Relaxed structures from a DFT study of As on Al's site near the interface of Al2O3 on cation-terminated In0.5Ga0.5As(001)

They can include metastable forms and reference structures, such as a clean host or a free molecule. Learned potentials proposed many of the starting structures, and made any amorphous part.

A periodic cell (Al115As97Ga56H4In56O196, charge -1, net moment 1 μB), relaxed in HSE06:
524
Lattice="11.849 11.7451 0 -11.849 11.7451 0 0.4268 0.5867 31.418" pbc="T T T"
In -5.333 5.63 0.035
In -5.332 17.389 0.012
Ga -2.765 3.125 0.083
O -3.986 10.576 0.138
O 7.863 10.571 0.114
In -11.346 11.849 0.081
In 0.51 11.842 0.08
Ga -2.763 14.876 0.067
Ga 2.672 3.317 0.242
Ga 2.673 15.049 0.23
In -0.417 6.596 0.28
In -0.438 18.363 0.257
In -5.708 11.796 0.469
In 6.143 11.792 0.453
Ga 2.944 9.158 0.842
Ga -2.882 9.26 0.842
Ga 8.966 9.265 0.831
Ga -8.927 9.163 0.855
As 4.404 4.749 1.516
As 4.4 16.482 1.522
As -1.584 16.456 1.642
As -1.587 4.703 1.659
As -4.191 13.549 1.652
As 7.654 13.539 1.658
As -4.309 7.449 1.761
As 1.564 7.466 1.822
As -10.147 13.413 1.833
As 1.706 13.408 1.829
As -4.307 19.198 1.752
As 1.548 19.206 1.819
As -1.291 10.765 1.87
As 10.553 10.765 1.87
As -7.412 10.623 2.019
As 4.446 10.622 2.015
In 0.059 3.215 3.116
In -5.905 15.014 3.069
In 0.061 14.965 3.099
In 5.942 15.007 3.077
Ga 3.121 6.084 3.195
Ga -2.81 12.105 3.218
Ga 9.036 12.1 3.228
Ga -2.94 17.814 3.247
Ga 3.115 17.825 3.19
Ga -2.943 6.068 3.258
In -5.835 8.957 3.283
In 6.022 8.958 3.283
In 0.099 9.113 3.305
In 0.093 20.856 3.305
Ga -8.826 12.091 3.407
Ga 3.027 12.089 3.404
As 1.704 4.626 4.628
As -4.195 10.531 4.617
As 7.653 10.529 4.63
As 1.701 16.368 4.623
As -1.519 1.835 4.713
As -4.311 4.618 4.697
As -7.496 7.591 4.73
As -1.526 7.576 4.676
As 4.36 7.594 4.732
As 4.483 13.546 4.72
As -7.364 13.552 4.713
As -1.516 13.587 4.699
As -4.309 16.367 4.687
As -1.53 19.32 4.675
As -10.154 10.537 4.789
As 1.699 10.538 4.791
In 0.12 6.123 6.11
Ga -2.872 9.075 6.138
Ga 8.979 9.07 6.146
In -5.79 11.99 6.115
In 6.057 11.989 6.129
In 0.058 12.06 6.149
In 0.118 17.865 6.103
In 0.06 0.307 6.16
Ga -2.905 3.221 6.196
Ga 3.059 3.219 6.166
In -5.854 6.134 6.166
In 6.002 6.134 6.163
Ga -8.805 9.076 6.234
Ga 3.05 9.079 6.236
Ga -2.902 14.97 6.184
Ga 3.053 14.962 6.165
As 1.69 1.747 7.626
As -1.496 4.69 7.614
As 4.413 4.678 7.639
As -4.253 7.626 7.615
As 1.67 7.591 7.64
As 7.601 7.617 7.619
As 10.333 10.547 7.615
As -7.4 10.563 7.622
As -1.521 10.558 7.604
As 4.447 10.561 7.637
As -4.239 13.463 7.629
As 1.681 13.495 7.626
As 7.607 13.461 7.646
As -1.497 16.434 7.607
As 4.402 16.423 7.64
As 1.663 19.331 7.637
In 0.084 3.208 9.098
Ga 3.055 6.14 9.101
Ga -2.862 6.163 9.074
In -5.842 9.085 9.111
In 0.065 9.086 9.073
In 6.016 9.08 9.114
Ga -8.783 12.02 9.087
Ga -2.873 12.008 9.104
Ga 3.053 12.025 9.09
Ga 8.982 11.999 9.113
In -5.827 14.949 9.089
In 6.005 14.949 9.094
In 0.075 14.955 9.1
Ga -2.854 17.9 9.078
Ga 3.038 17.879 9.104
In 0.06 20.81 9.089
As -4.231 4.696 10.532
As -10.169 10.535 10.519
As 1.657 10.555 10.533
As -4.214 16.426 10.537
As 1.673 4.698 10.558
As -1.499 7.61 10.563
As 4.431 7.582 10.568
As 7.62 10.531 10.58
As -4.245 10.551 10.573
As -7.42 13.494 10.56
As -1.505 13.471 10.574
As 4.409 13.493 10.564
As 10.357 13.468 10.571
As 1.652 16.445 10.567
As -1.507 19.337 10.584
As 4.419 19.329 10.561
Ga -2.861 3.236 12
Ga 3.055 3.237 11.998
In -5.808 6.145 12.049
In 6.079 6.149 12.046
Ga -2.888 9.057 12.019
Ga 3.012 9.057 11.964
In 11.958 11.979 12.034
In -5.798 12.066 12.047
In 6.054 12.056 12.02
Ga -2.854 14.975 12.03
Ga 3.023 14.973 12.004
Ga 3.004 20.781 11.983
In 0.107 6.165 12.064
Ga 8.967 9.044 12.057
In 0.086 12.005 12.061
In 0.085 17.891 12.1
As 4.401 10.519 13.345
As 1.683 1.788 13.438
As -7.449 10.512 13.359
As -1.486 4.673 13.503
As 4.458 4.674 13.473
As -4.199 7.591 13.54
As 1.683 7.653 13.545
As -1.545 10.509 13.488
As 10.355 10.494 13.482
As -4.222 13.573 13.525
As 1.637 13.562 13.484
As 7.634 13.56 13.477
As 4.417 16.41 13.467
As -1.487 16.385 13.564
As -4.204 19.323 13.582
As 1.657 19.39 13.567
Ga 3.076 12.023 14.748
Ga -8.784 11.999 14.775
Ga 3.134 6.168 14.926
In -5.847 9.138 14.871
In 5.982 9.153 14.889
Ga 9.005 12.029 14.879
Ga -2.846 12.056 14.93
Ga 3.047 17.847 14.938
In 0.092 3.2 14.991
Ga -2.845 6.077 15.036
In -0.058 8.998 15.025
In 5.964 14.944 14.983
In -5.859 14.993 15.05
In 0.081 14.957 15.127
Ga -2.83 17.814 15.086
In -0.049 20.745 15.094
As -10.273 10.725 16.246
As 1.571 10.701 16.184
As 7.463 10.765 16.249
As 1.867 4.605 16.338
As -4.387 10.748 16.315
As -7.3 13.202 16.322
As 4.509 13.232 16.31
As 4.52 19.303 16.346
As 4.475 7.657 16.448
As 10.382 13.415 16.422
As -1.458 13.325 16.544
As 7.634 16.318 16.492
As 1.76 16.451 16.516
As -1.464 7.426 16.643
As -4.226 16.379 16.601
As -1.51 19.196 16.693
Ga 2.925 20.802 17.358
Ga -3.09 9.095 17.524
Ga 2.744 9.051 17.499
Ga 8.911 9.337 17.547
Ga -8.753 14.591 17.636
Ga 3.064 14.627 17.635
In -5.444 6.444 17.802
In 6.458 6.653 17.872
In 0.285 0.512 18.007
In 0.54 6.015 18.045
Ga -2.974 14.585 18.026
Ga 8.984 14.716 17.981
In 0.473 12.156 18.079
O 1.444 7.87 18.175
O 1.598 19.728 18.159
In -5.735 12.137 18.293
In 6.186 12.261 18.268
In 0.451 17.97 18.293
O -4.466 8.146 18.421
O 1.587 2.175 18.541
O 9.821 10.594 18.451
O 7.392 8.454 18.584
O 1.627 13.835 18.604
H -2.022 3.942 18.869
O 7.991 13.448 18.918
O -7.496 15.076 18.94
O -4.001 13.255 18.951
O 4.349 14.971 18.973
O -8.882 9.973 19.063
O 2.461 10.013 19.121
O -3.119 10.168 19.135
H -2.209 15.466 19.056
O 3.399 6.027 19.52
O 3.445 17.696 19.51
O -7.482 12.462 19.599
Al 1.546 20.72 19.592
O 0.705 4.704 19.712
Al 1.138 8.701 19.691
O -6.065 10.291 19.701
O 4.304 12.252 19.715
O 0.755 16.357 19.744
Al 4.603 4.842 19.769
Al -4.613 9.294 19.78
O -0.498 9.332 19.843
Al 4.627 16.492 19.794
O 6.111 17.513 19.786
O -5.766 17.605 19.788
O 5.109 9.425 19.944
Al 1.167 3.017 20.03
As 6.847 9.527 19.959
O -0.214 11.764 19.983
O -0.05 21.152 20.006
O 0.018 23.6 20.006
Al -1.699 10.678 20.149
Al 10.461 10.669 20.051
Al 1.174 14.693 20.079
Al 3.771 10.629 20.173
Al -7.751 10.806 20.155
O -0.056 18.677 20.421
O 0.08 7.136 20.563
Al 4.383 13.878 20.587
Al -7.458 14.005 20.579
Al 8.103 13.249 20.713
O -0.338 2.57 20.829
Al -3.826 13.235 20.775
O -0.36 14.256 20.845
O 6.305 13.912 20.886
O -5.559 13.957 20.924
Al 3.138 6.827 21
O 2.32 8.335 20.986
Al 3.162 18.49 20.986
O 2.373 20.015 20.967
O 2.617 2.978 21.055
O -2.271 12.265 21.137
O 9.669 12.252 21.083
O 2.626 14.641 21.101
O -2.235 21.208 21.138
Al 0.492 5.596 21.206
O -4.653 8.195 21.21
O 7.139 8.186 21.241
Al 0.483 17.247 21.221
Al -5.618 6.672 21.346
Al -0.749 20.089 21.305
Al 6.169 6.681 21.381
Al -0.903 8.412 21.399
O 4.795 15.728 21.393
O -7.065 15.788 21.369
O -2.324 9.628 21.485
O -3.268 14.856 21.521
O 8.614 14.867 21.492
Al -0.416 12.596 21.647
Al 11.508 12.639 21.619
O -8.63 10.619 21.789
Al -1.509 3.328 21.945
O 3.094 10.64 21.867
O -4.493 11.936 21.944
O 7.435 11.97 21.917
Al -5.117 15.436 21.929
Al 6.737 15.415 21.888
O 2.143 5.665 21.971
O 4.553 6.897 22.031
Al -1.535 15.043 21.954
O 2.151 17.377 21.974
O 4.597 18.632 21.994
O -0.858 4.974 22.192
O -7.533 12.948 22.176
O 4.348 12.943 22.231
O -0.866 16.669 22.227
Al 3.091 4.109 22.42
O -10.545 12.72 22.416
O 1.248 12.688 22.417
Al 3.107 15.8 22.436
O -4.899 17.183 22.368
O 6.976 17.166 22.353
O -1.884 19.167 22.447
Al -3.279 20.308 22.392
O -1.982 7.421 22.476
Al -3.396 8.574 22.535
O 0.317 9.097 22.541
Al 2.132 9.247 22.504
Al 2.209 20.97 22.461
Al -5.853 12.845 22.622
Al 6.047 12.837 22.59
O 0.399 20.721 22.584
Al -2.856 11.469 22.812
Al 9.067 11.535 22.75
Al -8.953 12.094 22.842
Al 2.882 12.144 22.833
O 10.947 11.421 22.963
O -0.978 11.459 23.057
O -0.795 2.366 23.263
O -0.835 14.091 23.277
O 6.59 14.435 23.343
O -5.315 14.443 23.377
Al -1.537 6.056 23.479
Al -1.537 17.803 23.481
O 1.649 3.771 23.619
O 8.657 9.96 23.553
O 1.63 15.493 23.612
O 2.944 19.847 23.641
O 4.179 4.757 23.706
O 2.884 8.098 23.654
O -3.314 9.966 23.72
O 4.181 16.492 23.699
Al 1.089 2.091 23.804
Al 3.839 6.571 23.812
Al 1.039 13.823 23.803
Al 3.837 18.294 23.796
O -4.173 19.453 23.784
Al 0.015 21.96 23.795
O -4.248 7.68 23.868
Al -0.031 10.253 23.856
O 8.927 12.9 23.947
Al -4.519 5.965 24.031
O -2.995 12.892 23.967
Al -4.544 17.765 24.041
O 1.853 22.088 24.049
O 1.774 10.314 24.131
O -2.849 5.18 24.239
O -2.865 16.948 24.242
O -0.075 6.381 24.445
O -5.67 12.21 24.4
O 6.252 12.202 24.366
O -9.006 13.026 24.384
O 2.803 13.044 24.379
O -0.062 18.107 24.436
Al -4.494 13.514 24.605
Al 7.412 13.512 24.565
Al 1.215 5.131 24.727
O 5.331 6.842 24.712
Al 1.209 16.852 24.723
O 5.282 18.532 24.767
Al -1.532 13.426 24.914
Al 10.357 13.462 24.918
Al 8.245 8.965 25.017
Al -3.662 8.933 25.134
Al 2.414 8.97 25.116
Al 2.445 20.73 25.087
O 0.281 1.487 25.244
O 0.248 13.207 25.247
Al -6.775 16.382 25.233
Al 5.065 16.44 25.248
O -5.021 16.549 25.237
O 6.833 16.536 25.246
O -0.779 21.325 25.227
O 2.658 5.959 25.258
O -0.819 9.56 25.265
O 2.654 17.678 25.253
O -5.479 9.545 25.428
O 6.407 9.568 25.361
O -2.324 19.329 25.52
O -2.361 7.569 25.573
Al -3.284 4.151 25.722
Al -0.429 7.778 25.724
Al -3.291 15.9 25.708
Al -0.406 19.525 25.683
O -1.576 3.385 25.81
O -1.598 15.108 25.804
Al -6.432 8.149 25.906
Al 5.437 8.189 25.867
Al -5.739 11.231 25.881
Al 6.134 11.247 25.85
Al -8.114 13.211 25.9
Al 3.722 13.234 25.883
O 7.886 14.262 26.03
O -7.185 14.774 25.979
O 4.639 14.806 25.971
O -3.994 14.276 26.054
O 1.265 8.31 26.243
O 3.76 8.76 26.215
O 1.281 20.071 26.201
O 3.756 20.51 26.223
O 1.064 4.328 26.312
O -2.083 12.253 26.305
O 9.798 12.271 26.295
O 1.05 16.056 26.31
O 4.63 11.843 26.529
O 8.636 9.722 26.631
O -7.236 11.818 26.578
O -3.238 9.702 26.72
Al -1.549 10.514 26.716
Al 10.33 10.526 26.674
Al 0.781 1.068 26.842
Al 0.767 12.799 26.84
O 4.558 5.37 26.886
O 4.545 17.123 26.921
Al 2.65 5.121 27.012
Al 2.636 16.857 27.012
O -0.683 18.331 27.039
Al -2.444 18.417 27.022
Al -0.388 3.68 27.103
O -0.694 6.571 27.066
Al -2.457 6.66 27.074
O -5.261 7.478 27.105
O 6.589 7.496 27.068
O 0.267 11.186 27.072
O -9.417 13.247 27.137
O 2.422 13.235 27.125
Al -0.408 15.41 27.095
O 0.293 22.939 27.055
O -4.87 12.065 27.23
O 6.994 12.063 27.218
O -3.117 16.82 27.244
O -3.129 5.063 27.262
Al -3.368 13.058 27.388
Al 8.495 13.056 27.375
Al 2.635 8.097 27.6
Al 2.627 19.849 27.59
Al -6.972 15.429 27.737
Al 4.863 15.428 27.735
O -0.258 2.082 27.883
O -0.266 13.817 27.885
O 1.953 6.458 27.991
Al 7.661 8.87 27.978
O 1.941 18.208 27.976
Al 5.619 6.355 28.109
Al -4.196 8.842 28.057
Al 5.605 18.09 28.144
O 3.129 3.83 28.207
O -0.998 9.459 28.222
O 3.112 15.563 28.207
O -0.996 21.223 28.192
Al 5.446 12.135 28.341
O 4.194 7.568 28.41
O 6.084 9.724 28.411
Al -6.408 12.142 28.369
Al 0.28 17.959 28.434
O -2.961 19.243 28.424
O 4.183 19.32 28.417
Al 0.293 6.215 28.451
O -2.964 7.469 28.49
O -5.753 9.709 28.478
O -6.913 13.867 28.489
O 4.931 13.858 28.469
O -3.102 14.447 28.529
O 8.74 14.443 28.524
O -5.578 16.393 28.475
O 6.259 16.381 28.493
Al 0.404 10.406 28.611
Al 0.405 22.164 28.598
O -0.07 4.506 28.696
O 2 9.533 28.685
Al -3.839 16.002 28.711
Al 7.996 15.99 28.727
O -0.08 16.249 28.685
O 1.996 21.284 28.681
Al -8.741 13.722 28.768
Al 3.103 13.707 28.753
O -2.587 12.093 28.861
O 9.272 12.1 28.851
O 3.745 11.911 29.131
O -8.108 11.923 29.163
Al -1.206 13.112 29.25
Al 10.648 13.12 29.245
Al -6.637 8.569 29.441
Al 5.234 8.58 29.408
Al -1.841 20.242 29.425
Al -1.829 8.481 29.467
O -3.369 9.523 29.52
O 8.466 9.539 29.46
O 6.212 7.129 29.74
O -0.371 7.198 29.686
O -0.044 11.749 29.734
O -0.387 18.95 29.662
O -0.038 23.504 29.724
O -5.664 7.114 29.771
Al -8.796 10.487 29.76
Al 3.066 10.483 29.751
Al -3.763 11.174 29.79
Al 8.088 11.184 29.766
O -5.315 12.046 29.847
O 6.531 12.043 29.831
O 1.74 2.141 29.925
O 1.74 13.871 29.917
Al 0.653 3.54 30.029
Al 0.655 15.277 30.011
O -3.537 4.757 30.45
O -3.529 16.517 30.435
O -0.947 2.676 30.56
O -7.655 9.387 30.588
O 4.221 9.391 30.57
O -0.946 14.419 30.556
H -7.707 15.002 30.689
H 4.151 14.992 30.684
O 1.497 4.648 31.083
O 1.502 16.38 31.068
O -1.394 8.781 31.196
O -9.686 10.78 31.246
O 2.183 10.78 31.24
O -1.413 20.543 31.159
